Simulation summary

At the RPBE + harmonic transition-state theory on rescaled r2SCAN geometries and vibrations level, migration of the O interstitial in NbSi2 (P6222) (fastest direction, in the (001) plane, at 1 bar O2, assuming a dilute solution and no compound formation) (remark: not checked against measurements; reaching this path from the most stable site may cost more) shows a log₁₀[Φ/(atoms m⁻¹ s⁻¹)] at 100 °C of 9.3, a log₁₀[Φ/(atoms m⁻¹ s⁻¹)] at 400 °C of 12.7 and a log₁₀[Φ/(atoms m⁻¹ s⁻¹)] at 800 °C of 14.5.

At the RPBE + harmonic transition-state theory on rescaled r2SCAN geometries and vibrations level, C migration by the interstitial mechanism in RuO2 (P42/mnm) (in the fastest direction, along [001], under 1 bar each of CH4 and H2, as if the solution stayed dilute and no compound formed) (remark: not checked against measurements; run without spin, though r2SCAN would give the crystal moments; one hop wasn't confirmed by a DFT saddle, so a barrier may be higher) shows a log₁₀[Φ/(atoms m⁻¹ s⁻¹)] at 100 °C of -35.7, a log₁₀[Φ/(atoms m⁻¹ s⁻¹)] at 400 °C of -7.8 and a log₁₀[Φ/(atoms m⁻¹ s⁻¹)] at 800 °C of 5.4.

At the RPBE + harmonic transition-state theory on rescaled r2SCAN geometries and vibrations level, migration of the Br interstitial in NiSi (Pnma) (Br on the Si site with that atom kicked out in the ground state, along the fastest diffusion direction, [010], HBr and H2 at 1 bar each, assuming a dilute solution and no compound formation) (remark: not checked against measurements; the small cell strains the interstitial, raising its energy; the small cell strains the saddle, raising its energy; one saddle of the network is mostly a move of host atoms, with an assumed prefactor; reaching this path from the most stable site may cost more) shows a log₁₀[Φ/(atoms m⁻¹ s⁻¹)] at 100 °C of -86.6, a log₁₀[Φ/(atoms m⁻¹ s⁻¹)] at 400 °C of -40.4 and a log₁₀[Φ/(atoms m⁻¹ s⁻¹)] at 800 °C of -19.0.

According to PBEsol + harmonic transition-state theory on rescaled r2SCAN geometries and vibrations, migration of the Cl interstitial in Ti5Si3 (P63/mcm) (∥ [001] (fastest axis), P_Cl2 = 1 bar, hypothetical dilute solid solution with no compound formed) (remark: not checked against measurements; one saddle of the network is mostly a move of host atoms, with an assumed prefactor; beyond the dilute limit, so only a formal value) has a log₁₀[Φ/(atoms m⁻¹ s⁻¹)] at 100 °C of 3.5, a log₁₀[Φ/(atoms m⁻¹ s⁻¹)] at 400 °C of 9.4 and a log₁₀[Φ/(atoms m⁻¹ s⁻¹)] at 800 °C of 12.2.

At the RPBE + harmonic transition-state theory on rescaled r2SCAN geometries and vibrations level, migration of the O interstitial in V2N (P-31m) (fastest direction, in the (001) plane, at 1 bar O2, assuming a dilute solution and no compound formation) (remark: not checked against measurements; one saddle of the network is mostly a move of host atoms, with an assumed prefactor; beyond the dilute limit, so only a formal value) shows a log₁₀[Φ/(atoms m⁻¹ s⁻¹)] at 100 °C of 19.4, a log₁₀[Φ/(atoms m⁻¹ s⁻¹)] at 400 °C of 18.4 and a log₁₀[Φ/(atoms m⁻¹ s⁻¹)] at 800 °C of 18.0.

According to PBEsol + harmonic transition-state theory on rescaled r2SCAN geometries and vibrations, migration of the Ar interstitial in TaN (P-6m2) (at rest Ar takes a site of N and pushes that atom out, fastest direction [001], 1 bar Ar, dilute limit, no compound formation) (remark: not checked against measurements; the small cell strains the interstitial, raising its energy; a lower, broken-up form of the interstitial isn't counted; the small cell strains the saddle, raising its energy; a lower path may have been missed; reaching this path from the most stable site may cost more) has a log₁₀[Φ/(atoms m⁻¹ s⁻¹)] at 100 °C of -237.2, a log₁₀[Φ/(atoms m⁻¹ s⁻¹)] at 400 °C of -124.8 and a log₁₀[Φ/(atoms m⁻¹ s⁻¹)] at 800 °C of -72.7.

According to RPBE + harmonic transition-state theory on rescaled r2SCAN geometries and vibrations, migration of the O interstitial in ZrC (Fm-3m) (ground state O on a C site with the C atom pushed out, 1 bar each of H2O and H2, dilute limit, no compound formation) (remark: not checked against measurements; reaching this path from the most stable site may cost more) has a log₁₀[Φ/(atoms m⁻¹ s⁻¹)] at 100 °C of -29.1, a log₁₀[Φ/(atoms m⁻¹ s⁻¹)] at 400 °C of -6.9 and a log₁₀[Φ/(atoms m⁻¹ s⁻¹)] at 800 °C of 3.4.

At the PBEsol + harmonic transition-state theory on rescaled r2SCAN geometries and vibrations level, migration of the Cl interstitial in IrO2 (P42/mnm) (in its stable configuration Cl displaces O and occupies its site, along [001], where diffusion is fastest, Cl2 pressure of 1 bar, dilute limit assumed, compound formation neglected) (remark: not checked against measurements; one saddle of the network is mostly a move of host atoms, with an assumed prefactor; an unconverged hop may be higher; a lower path may have been missed; reaching this path from the most stable site may cost more) shows a log₁₀[Φ/(atoms m⁻¹ s⁻¹)] at 100 °C of -66.3, a log₁₀[Φ/(atoms m⁻¹ s⁻¹)] at 400 °C of -29.0 and a log₁₀[Φ/(atoms m⁻¹ s⁻¹)] at 800 °C of -11.7.